Calculated properties

Formula; Space group; Case; Theory; Remark; Specific surface energy [J/m2]; experiment
TiTaCN; R3m; (11-20) surface, 7.7 Å film; r2SCAN meta-GGA; -; 3.22; -
LiAsSe2; Cc, no. 9; (010)-oriented surface, 10.8 Å thick layer; PW91; doubtful: it includes the strain energy of another functional's geometry; 0.15; -
MnFe2Co; P4mm, no. 99; (110)-oriented surface, 5.9 Å thick layer; MEAM (force field); -; 2.05; -
Ga3Ge2; R-3m, no. 166; (10-11)-oriented surface, 7.9 Å thick layer; PET-OMAD-S (machine-learned potential); -; 0.46; -
TaNbC; P3m1, no. 156; (11-20)-oriented surface, 4.7 Å thick layer; DFT (PBE); -; 3.17; -
SrPd2As2; P4/nmm; (100) surface, 6.6 Å film; DFT (PBEsol); -; 0.91; -
In2BPSb2; P3m1; (11-20) surface, 6.3 Å film; DFT (PBE); -; 0.24; -
lanthanum yttrium oxide; P3m1, no. 156; (11-20)-oriented surface, 7.6 Å thick layer; SevenNet-l3i5+D3(BJ) (machine-learned potential); -; 1.28; -
In3AlAs4; Cm; (010) surface, 4.2 Å film; DFT-LDA; -; 0.59; -
corundum-type gallium(III) oxide; -; (0001)-oriented surface, 6.8 Å thick layer; DFT (PBE); -; 0.81; -
Bi2Te3-type In2Te3; R-3m; (11-20) surface, 6.4 Å film; DFT (PBE); -; 0.33; -
hexagonal antiperovskite Ba3NSb; P63/mmc, no. 194; (11-20)-oriented surface, 7.6 Å thick layer; PET-OMat-S (machine-learned potential); -; 0.31; -
half-Heusler TaFeSb; -; (110)-oriented surface, 18.9 Å thick layer; DFT (PBEsol); doubtful: it includes the strain energy of another functional's geometry; 2.36; -
wurtzite cadmium telluride; -; (10-10)-oriented surface, 8.1 Å thick layer; PBEsol+D3(BJ); doubtful: it includes the strain energy of another functional's geometry; 0.41; -
cubic boron arsenide; F-43m, no. 216; (110)-oriented surface, 21.9 Å thick layer; SevenNet-l3i5 (machine-learned potential); -; 1.01; -
HfMoSi; Pnma, no. 62; (010)-oriented surface, 3.5 Å thick layer; DFT (PBE); doubtful: it includes the strain energy of another functional's geometry; 2.40; -
WIrO4; Cmmm, no. 65; (010)-oriented surface, 13.5 Å thick layer; DFT (PBE); -; 0.79; -
TiVSi4; P21/m, no. 11; (010)-oriented surface, 5.3 Å thick layer; DFT (PBEsol); doubtful: it includes the strain energy of another functional's geometry; 1.83; -
ordered Hg0.5Zn0.5Te; R3m, no. 160; (11-20)-oriented surface, 6.7 Å thick layer; PET-OMat-S+D3(BJ) (machine-learned potential); -; 0.34; -
wurtzite indium(III) phosphide; P63mc, no. 186; (11-20)-oriented surface, 10.4 Å thick layer; r²SCAN+SOC; doubtful: it includes the strain energy of another functional's geometry; 0.65; InP (F-43m): surface energy = 0.86 J/m² ((110) face, fracture surface energy)
ilmenite zinc metastannate; -; (0001)-oriented surface, 9.4 Å thick layer; SevenNet-l3i5 (machine-learned potential); -; 0.33; -
ordered AlP0.5Sb0.5; P3m1, no. 156; (11-20)-oriented surface, 8.2 Å thick layer; MACE-MPA-0 (machine-learned potential); -; 0.44; -
α-cobalt; P63/mmc, no. 194; (0001)-oriented surface, 7.9 Å thick layer; DFT (PBEsol); -; 2.51; Co (β (HCP), P63/mmc): mean surface energy = 2.1 J/m²
wurtzite CdSe; P63mc; (11-20) surface, 6.4 Å film; DFT (PBEsol); -; 0.33; -
beta-silver(I) telluride; P21/c, no. 14; (010)-oriented surface, 6.6 Å thick layer; revPBE; doubtful: it includes the strain energy of another functional's geometry; 0.18; -
RuNi2Al3; Cmmm, no. 65; (100)-oriented surface, 6.1 Å thick layer; r2SCAN meta-GGA; -; 2.13; -
B2 TiZn; Pm-3m, no. 221; (110)-oriented surface, 11.0 Å thick layer; MACE-MPA-0 (machine-learned potential); -; 1.72; -
ferroelectric lithium tantalate; -; (11-20)-oriented surface, 7.8 Å thick layer; SevenNet-l3i5 (machine-learned potential); -; 1.21; -
B2 ruthenium aluminide; -; (110)-oriented surface, 4.2 Å thick layer; DFT (PBE); -; 2.37; -
chalcopyrite BeSnAs2; -; (110)-oriented surface, 7.9 Å thick layer; PET-MAD-S 1.6 (machine-learned potential); -; 0.84; -
Li2RhGa; F-43m, no. 216; (110)-oriented surface, 6.3 Å thick layer; DFT (PBEsol); -; 1.12; -
ordered CdS0.5Se0.5; R3m, no. 160; (11-20)-oriented surface, 4.2 Å thick layer; rev-vdW-DF2; doubtful: it includes the strain energy of another functional's geometry; 0.39; -